Calculated properties

thallium cobalt trichloride (space group #194), (101̄0) plane strained biaxially by -0.8% by r²SCAN (remark: doubtful: the cells may be in different spin or electronic states, so their differences needn't come from the stated change) → lowest q = 0 optical phonon frequency ν_opt (minus sign if imaginary) -293.3 1/cm
sodium tellurite (space group #150) by r²SCAN+D3(BJ) → lowest q = 0 optical phonon frequency ν_opt (minus sign if imaginary) -34.07 1/cm, direction-averaged optical dielectric constant 2.998, direction-averaged n(0) 1.731, birefringence (ne − no) -0.101
zirconium(IV) nitride (space group #166), (0001) plane strained biaxially by -1.6% by r²SCAN → lowest q = 0 optical phonon frequency ν_opt (minus sign if imaginary) 87.38 1/cm, direction-averaged lattice contribution to the thermal conductivity at room temperature 10.64 W/(m·K), phonon thermal conductivity κph in the plane normal to c at room temperature 12.09 W/(m·K), phonon thermal conductivity along the c-axis at room temperature 7.720 W/(m·K), average κL at room temperature (isotopically pure) 10.80 W/(m·K)
InLu₂Se (space group #166) by GGA-PBEsol → lowest q = 0 optical phonon frequency ν_opt (minus sign if imaginary) 81.46 1/cm
HgSrKAs (space group #216) by GGA-PBEsol → lowest q = 0 optical phonon frequency ν_opt (minus sign if imaginary) 57.59 1/cm, birefringence (ne − no) 0.000
InCu₂Eu₂ (space group #71) by r²SCAN → lowest q = 0 optical phonon frequency ν_opt (minus sign if imaginary) 86.43 1/cm
Mo₂HfTi₂ (space group #166) by MACE-MPA-0 (machine-learned potential) → lowest q = 0 optical phonon frequency ν_opt (minus sign if imaginary) 132.2 1/cm
SrPtP (space group P-6m2) by GGA-PBEsol → lowest q = 0 optical phonon frequency ν_opt (minus sign if imaginary) 106.6 1/cm
CdZn5S4Se2 (space group P3m1), on the lattice of MgZn5S4Se2 by GGA-PBEsol → lowest q = 0 optical phonon frequency ν_opt (minus sign if imaginary) 27.95 1/cm
Cd₂Ca₃P₄ (space group #12) by GGA-PBEsol → lowest q = 0 optical phonon frequency ν_opt (minus sign if imaginary) 79.95 1/cm
ordered W₂.₅Mo₀.₅Si (space group #115) by GGA-PBEsol → lowest q = 0 optical phonon frequency ν_opt (minus sign if imaginary) 110.3 1/cm, ρab (phonon-limited, 300 K) 13.56 μΩ-cm, phonon resistivity ρph parallel to c at room temperature 14.16 μΩ-cm, electron-phonon coupling strength λ 0.430, average distance an electron travels between collisions at room temperature 7.493 nm
RhNb₂Ta₃ (space group #123) by SevenNet-l3i5 (machine-learned potential) → lowest q = 0 optical phonon frequency ν_opt (minus sign if imaginary) 65.85 1/cm
Pt₃CaB (space group #99) by PET-OMAD-S (machine-learned potential) → lowest q = 0 optical phonon frequency ν_opt (minus sign if imaginary) 90.72 1/cm
ZnLaMg₂P₃ (space group #194) by r²SCAN → lowest q = 0 optical phonon frequency ν_opt (minus sign if imaginary) 33.44 1/cm
strontium carbonate (space group #160), +2% uniaxial strain parallel to [11̄00] by r²SCAN → lowest q = 0 optical phonon frequency ν_opt (minus sign if imaginary) 132.8 1/cm, direction-averaged optical dielectric constant 2.715, direction-averaged n(0) 1.648; vs experiment: unstrained SrCO3 (Pnma): refractive index 1.61 (at 589 nm)
wolframite-type indium vanadate, (100) plane strained biaxially by -1.5% by r²SCAN → lowest q = 0 optical phonon frequency ν_opt (minus sign if imaginary) 79.02 1/cm, direction-averaged optical dielectric constant 6.110, direction-averaged n(0) 2.472
AlB2P3 (space group P3m1), +1.5% uniaxial strain along [0001] by r²SCAN → lowest q = 0 optical phonon frequency ν_opt (minus sign if imaginary) 127.4 1/cm
ordered ZnS₀.₂₅Se₀.₅Te₀.₂₅ (space group #38) by PET-OMAD-S (machine-learned potential) → lowest q = 0 optical phonon frequency ν_opt (minus sign if imaginary) 42.70 1/cm, direction-averaged lattice contribution to the thermal conductivity at room temperature 9.544 W/(m·K), average κL at room temperature (isotopically pure) 9.905 W/(m·K)
PdSe2 (space group P-3m1), on the lattice of PdTe2 by vdW-DF2 → lowest q = 0 optical phonon frequency ν_opt (minus sign if imaginary) 93.76 1/cm
ordered CaAs₀.₂₅P₂.₇₅ (space group #1) by r²SCAN → lowest q = 0 optical phonon frequency ν_opt (minus sign if imaginary) 60.97 1/cm, direction-averaged optical dielectric constant 9.271, direction-averaged n(0) 3.045
Al₂AgCuCo₄ (space group #65), (001) plane strained biaxially by +3% by PET-OMat-S (machine-learned potential) → lowest q = 0 optical phonon frequency ν_opt (minus sign if imaginary) -25.48 1/cm
ordered Cd₁.₅Hg₀.₅BeTe₃ (space group #156) by SevenNet-0+D3(BJ) (machine-learned potential) → lowest q = 0 optical phonon frequency ν_opt (minus sign if imaginary) 12.30 1/cm
HfFeNiSi2 (space group I-4m2) by GGA-PBEsol → lowest q = 0 optical phonon frequency ν_opt (minus sign if imaginary) 138.2 1/cm
Al₂GaZnLa (space group #44) by MACE-MPA-0 (machine-learned potential) → lowest q = 0 optical phonon frequency ν_opt (minus sign if imaginary) 62.97 1/cm
AlBiF₆ (space group #148), pressure: 16 GPa by r²SCAN → lowest q = 0 optical phonon frequency ν_opt (minus sign if imaginary) 75.46 1/cm
ordered AgBr₀.₅Cl₀.₅ (space group #65), in the Na₂BrCl lattice by GGA-PBEsol → lowest q = 0 optical phonon frequency ν_opt (minus sign if imaginary) 23.46 1/cm
MoTiS₂Te₂ (space group #156), +1.5% shear deformation between [112̄0] and [0001] by rVV10 → lowest q = 0 optical phonon frequency ν_opt (minus sign if imaginary) 21.40 1/cm
In6Al2Sb5As3 (space group Cm) by GGA-PBEsol → lowest q = 0 optical phonon frequency ν_opt (minus sign if imaginary) 30.79 1/cm
Mo₂WSTe₃Se₂ (space group #8), (001) biaxial strain, ε∥ = +3%, ε⊥ = 0 by rVV10 → lowest q = 0 optical phonon frequency ν_opt (minus sign if imaginary) 70.45 1/cm
vanadium disulfide (space group #194) by r²SCAN+D3(BJ) → lowest q = 0 optical phonon frequency ν_opt (minus sign if imaginary) 27.42 1/cm
YHCl₂ (space group #194), in the LaHCl₂ lattice by rVV10 → lowest q = 0 optical phonon frequency ν_opt (minus sign if imaginary) 20.94 1/cm
V₃Ba₂O₉ (space group #4), (001) plane strained biaxially by -0.5% by GGA-PBEsol → lowest q = 0 optical phonon frequency ν_opt (minus sign if imaginary) 49.83 1/cm